* reaction Ru(C2H5)Cp(CO)2* + H* → RuCp(CO)2* + C2H6* on Ru(10-15) precovered with 11.8 H per nm², supercell area of 1.69 nm²: rev-vdW-DF2 TS Ru···C distance (bond cleavage) 2.25 Å, C-H bond length in the transition state (forming bond) 1.78 Å, rigid-slab imaginary frequency at the first-order saddle point, given as a positive number 220 cm-1, net Bader charge on the adsorbate in the activated complex -0.50 e, ZPVE correction to the forward barrier height 0.05 eV